Calculated properties

HF adsorbed on the α-quartz SiO2 (0001) surface (9.7 geminal silanols nm⁻²), coverage 0.70 per nm², intact by RPBE-D3//r2SCAN+rVV10 (remark: the same calculation in r2SCAN+rVV10 missed its lab check) -> adsorbate binding energy E_b (more negative = stronger binding) -0.40 eV